Simulation summary

## β-Si<sub>3</sub>N<sub>4</sub> (10-10) slab, initially bare and then modified by exchanging 2 N for 3 O (0.8 per nm²), recoil ejection of Si from the surface, kick along the outward normal to the Si atom, which has 3 Si-N and 1 Si-O bonds to the surface and lies 2.20 Å below the highest atom, 1.32 nm² cell at 0 K
DFT (r2SCAN) results
pre-kick mean Si-N bond length to the surface: 1.73 Å
pre-kick Si-O surface-attachment bond length: 1.63 Å
initial Bader charge of the Si recoil atom: 3.11 e
mean Bader charge ⟨q_N⟩ of its bonding partners before the recoil: -2.30 e
mean Bader charge ⟨q_O⟩ of its bonding partners before the recoil: -1.62 e